the gas-phase reaction HfCpCl3 + HOSiH2OSiH2OH → Hf(OSiH2OSiH2OH)Cl3 + CpH, second reactant: a molecular model of a pair of neighbouring silanols; surface modeled: silica by ωB97X-D3(BJ) -> H-O Mayer bond order (longer reacting bond in the second reactant) 0.93
the gas-phase reaction HfCpCl3 + HOSiH2OSiH2OH → Hf(OSiH2OSiH2OH)CpCl2 + HCl, second reactant: a molecular model of a pair of neighbouring silanols; surface modeled: silica by ωB97X-D3(BJ) -> H-O Mayer bond order (longer reacting bond in the second reactant) 0.93
gas-phase reaction Hf(CH3O)3Cp + HOSiH2OSiH2OH → Hf(OSiH2OSiH2OH)(CH3O)2Cp + CH3OH, second reactant: a molecular model of a pair of neighbouring silanols; surface modeled: silica by ωB97X-D3(BJ) -> H-O Mayer bond order (longer reacting bond in the second reactant) 0.93
gas-phase reaction HfI4 + HOSiH2OSiH2OH → Hf(OSiH2OSiH2OH)I3 + HI, second reactant: a molecular model of a pair of neighbouring silanols; surface modeled: silica by ωB97X-D3(BJ) -> H-O Mayer bond order (longer reacting bond in the second reactant) 0.93
gas-phase reaction HfCl4 + HOSiH2OSiH2OH → Hf(OSiH2OSiH2OH)Cl3 + HCl, second reactant: a molecular model of a pair of neighbouring silanols; surface modeled: silica by ωB97X-D3(BJ) -> H-O Mayer bond order (longer reacting bond in the second reactant) 0.93
gas-phase reaction HfCp2Cl2 + HOSiH2OSiH2OH → Hf(OSiH2OSiH2OH)CpCl2 + CpH, second reactant: a molecular model of a pair of neighbouring silanols; surface modeled: silica by ωB97X-D3(BJ) -> H-O Mayer bond order (longer reacting bond in the second reactant) 0.93
gas-phase reaction Si(OCH3)3(CH2CH2CH3) + HOSiH2OSiH2OH → Si(OCH3)2(CH2CH2CH3)(OSiH2OSiH2OH) + CH3OH, second reactant: a molecular model of a pair of neighbouring silanols; surface modeled: silica by ωB97X-D3(BJ) -> MBO(H–O) for the new bond in the second product 0.98